Simulation summary

Task: estimate the r2SCAN result for Nb2Ir2GeSi (space group P21/c).
Answer: ΔE$_f$ -0.8 eV/atom

Q: What does HSE06 with spin-orbit coupling where it matters, averaged at 300 K, over all directions give for tetragonal CuGa$_2$AsS$_2$ (space group I$\bar{4}$m2, no. 119)?
A: The direction-averaged hole mass from HSE06 is 0.67 m_0.

Q: What does r2SCAN give for a neutral O vacancy in spinel MgRh$_2$O$_4$ (space group Fd$\bar{3}$m, no. 227)?
A: The ΔM$_{tot}$ per vacancy is 0.00 μB.

Task: estimate the r2SCAN result for orthorhombic LaPtO$_3$ (space group Pbcm, no. 57).
Answer: calculated band gap 0.2 eV